Crystal, Space group, Theory, Result
tetragonal adamantane (C₁₀H₁₆), -, r2SCAN+rVV10, conduction-band density-of-states effective mass 0.55 m_e; effective density of states for electrons at room temperature 1e+19 cm^-3; CB1–CB2 separation 1.36 eV; effective mass (holes) 3.2 m_e; hole density-of-states effective mass 4.6 m_e; NV (300 K) 2.5e+20 cm^-3
La₂AuGa₃, Pmm2, r2SCAN, stiffness matrix element C44 43.4 GPa; stiffness matrix element C55 30.3 GPa; stiffness matrix element C66 37.1 GPa